Simulation summary

SnGeS4 (P2/m), +2.25% shear strain between [010] and [001]
functional: LDA
CBM effective mass: 0.37 m_e

Mo₂ReS₈W (#44), +2.4% biaxial strain in the (010) plane, other dimensions held
functional: PBE+D3(BJ)
strain energy E_s: 13.23 meV per atom
mean in-plane stress (negative in compression): 4.988 GPa